Compound; Functional; Remark; Result
Hf₂₂.₃La₁₄.₃O₅₈.₄N₅.₁ glass; r2SCAN with HSE06's shift; a learned potential made the glass; "calculated Tauc gap 4.36 eV; index of refraction (n) for 633 nm light 2.112"
Ti₂₇.₆W₂.₆Zr₂.₃O₆₇.₅ glass; r2SCAN with HSE06's shift; a learned potential made the glass; "calculated Tauc gap 3.98 eV; index of refraction (n) for 633 nm light 2.379"
tin-germanium-selenium glass (9 at.% Sn, 36 at.% Ge and 55 at.% Se); r2SCAN with HSE06's shift; "a learned potential made the glass; this method failed a lab check: Tauc gap, between like materials"; calculated Tauc gap 1.06 eV
B₂₀.₃Si₁₉.₅O₄₂.₂N₁₈.₁ glass; r2SCAN with HSE06's shift; a learned potential made the glass; "calculated Tauc gap 5.45 eV; index of refraction (n) for 633 nm light 1.582"
germanium-arsenic-selenium glass (14 at.% Ge, 20 at.% As and 66 at.% Se); r2SCAN with HSE06's shift; "a learned potential made the glass; this method failed a lab check: Tauc gap, between like materials"; calculated Tauc gap 1.63 eV
Si₂₄.₄K₁₁.₆P₂.₇O₆₁.₃ glass; r2SCAN with HSE06's shift; a learned potential made the glass; "calculated Tauc gap 6.48 eV; index of refraction (n) for 633 nm light 1.480"
La₂₀.₅Zr₂₀.₅O₃₃N₂₅.₉ glass; r2SCAN with HSE06's shift; a learned potential made the glass; "calculated Tauc gap 3.03 eV; index of refraction (n) for 633 nm light 2.431"
Si₃₁.₄Al₅.₂Y₃.₂O₃₀.₁N₃₀.₁ glass; r2SCAN with HSE06's shift; a learned potential made the glass; "calculated Tauc gap 4.99 eV; index of refraction (n) for 633 nm light 1.821"
Si₁₇.₅P₁₀.₅K₇O₆₄.₉ glass; r2SCAN with HSE06's shift; a learned potential made the glass; "calculated Tauc gap 7.05 eV; index of refraction (n) for 633 nm light 1.483"
amorphous Ge50Sb13Sn6S31; r2SCAN with HSE06's shift; "a learned potential made the glass; this method failed a lab check: Tauc gap, between like materials"; calculated Tauc gap 0.418 eV
Al₂₀.₁Hf₁₃.₄La₃.₇O₆₂.₇ glass; r2SCAN with HSE06's shift; a learned potential made the glass; "calculated Tauc gap 5.80 eV; index of refraction (n) for 633 nm light 1.893"
amorphous Si56B27Na17 oxide; r2SCAN with HSE06's shift; a learned potential made the glass; "calculated Tauc gap 6.93 eV; index of refraction (n) for 633 nm light 1.462"
Si₂₃.₈B₁₃.₄O₅₃.₄N₉.₄ glass; r2SCAN with HSE06's shift; a learned potential made the glass; "calculated Tauc gap 5.80 eV; index of refraction (n) for 633 nm light 1.531"
amorphous Ta74Bi26 oxide; r2SCAN with HSE06's shift; a learned potential made the glass; "calculated Tauc gap 4.28 eV; index of refraction (n) for 633 nm light 2.220"
Si₂₈.₉B₁₀.₁O₃₇.₂N₂₃.₈ glass; r2SCAN with HSE06's shift; a learned potential made the glass; "calculated Tauc gap 5.15 eV; index of refraction (n) for 633 nm light 1.680"
amorphous Si50La39Zr11 oxide; r2SCAN with HSE06's shift; a learned potential made the glass; "calculated Tauc gap 5.99 eV; index of refraction (n) for 633 nm light 1.806"
Zr₃₁.₇Hf₁.₇O₆₆.₇ glass; r2SCAN with HSE06's shift; a learned potential made the glass; "calculated Tauc gap 5.06 eV; index of refraction (n) for 633 nm light 2.199"
La₂₉.₆Sc₁₀.₄O₆₀ glass; r2SCAN with HSE06's shift; a learned potential made the glass; "calculated Tauc gap 5.05 eV; index of refraction (n) for 633 nm light 2.088"
amorphous Si69Al31 oxynitride with 12% N; r2SCAN with HSE06's shift; a learned potential made the glass; "calculated Tauc gap 6.04 eV; index of refraction (n) for 633 nm light 1.578"
Al₂₀.₄Sc₁₄Lu₅.₆O₆₀ glass; r2SCAN with HSE06's shift; a learned potential made the glass; "calculated Tauc gap 5.69 eV; index of refraction (n) for 633 nm light 1.863"
arsenic-tellurium-selenium glass (40 at.% As, 33 at.% Te and 27 at.% Se); r2SCAN with HSE06's shift; "a learned potential made the glass; this method failed a lab check: Tauc gap, between like materials"; calculated Tauc gap 0.968 eV
Hf₂₃.₈Lu₁₇.₃O₂₉.₄N₂₉.₄ glass; r2SCAN with HSE06's shift; a learned potential made the glass; "calculated Tauc gap 3.19 eV; index of refraction (n) for 633 nm light 2.398"
amorphous Si–P–O (22.6 at.% Si, 9.2 at.% P and 68.2 at.% O); r2SCAN with HSE06's shift; a learned potential made the glass; "calculated Tauc gap 7.48 eV; index of refraction (n) for 633 nm light 1.493"
arsenic-selenium-sulfur glass (13 at.% As, 56 at.% Se and 31 at.% S); r2SCAN with HSE06's shift; "a learned potential made the glass; this method failed a lab check: Tauc gap, between like materials"; calculated Tauc gap 1.76 eV